First-principles data

r2SCAN+rVV10 gives Pd2PtSe6 (C2/m) a mean Bader effective charge QB of Pd of 0.32 e, a mean Bader effective charge QB of Pt of 0.18 e and a mean Bader effective charge QB of Se of -0.14 e. DFT (r2SCAN) gives Fe5Cu (Cmmm) a Fe–Fe nearest-neighbor distance of 2.46 Å and a distance between the nearest iron and copper atoms of 2.49 Å. DFT (r2SCAN) predicts that La2Mo3O12 (C2/c) has a calculated volume deformation potential of the minimum direct band gap of 0.55 eV and a B of 57.4 GPa. DFT (r2SCAN) predicts that YMg3In2 (C2/m) has an In–In nearest-neighbor distance of 2.83 Å, a distance between the nearest magnesium and indium atoms of 2.84 Å and a distance between the nearest yttrium and indium atoms of 3.27 Å. DFT (r2SCAN) predicts that Ce3Sn (Pm-3m) has an elastic constant C11 of 65.6 GPa, an elastic constant C12 of 25.0 GPa and an elastic constant C44 of 40.3 GPa. r2SCAN+rVV10 gives Nd5Bi3 (P6_3/mcm) an average volume per atom of 31.6 Å³ per atom. DFT (r2SCAN) predicts that MnCoAs (P-62m) has a DOS at the Fermi level of 0.47 per eV per atom. r2SCAN+rVV10 shifted to the HSE06 gap gives LiTl2SbS4 (I-4) a RI at 589 nm (polarization ⊥ c) of 2.77 and a nc(589 nm) of 2.58.